Simulation summary

Within DFT-r2SCAN, a lead atom occupying a nickel lattice site in γ′-Ni3Al (1/24 substitution) (remark: doubtful) is found to have a substitutional energy of 2.26 eV. Within optB88-vdW, a neutral O vacancy (3-fold site) in PdAgO2 (space group C2/m) (24-atom cell, from the pure elements) (remark: doubtful: it includes the strain energy of another functional's geometry) is found to have a formation energy E_f of 1.96 eV. Within r2SCAN+rVV10, MnAlB (010) (space group No. 12) (t_film = 7.3 Å) is found to have a work function Φ of 4.65 eV. Within DFT-r2SCAN, a boron atom occupying a carbon lattice site in K2PtC6N6 (space group No. 162) (1/18 substitution) is found to have a total spin moment per cell of 1 μB and a largest local magnetic moment (spin contribution) of 0.530 μB. ordered Si0.5Ge0.5 (space group No. 12) was studied in DFT-PBEsol, where its shortest distance between non-H atoms equals 2.347 Å. Within PET-OMat-S (machine-learned potential), Ag substituting for Au in AuZnGe (space group F-43m) (1 in 8) is found to have a substitutional energy of 0.76 eV. Within DFT-HSE06, a bismuth atom occupying a silicon lattice site (6-fold site) in Yb3Cu4Si4 (space group No. 12) (1/12 substitution) (remark: doubtful: it includes the strain energy of another functional's geometry) is found to have a substitutional energy of -0.35 eV. Within DFT-HSE06, InAl2PSb2 (space group P3m1) is found to have a formation energy of -0.26 eV/atom.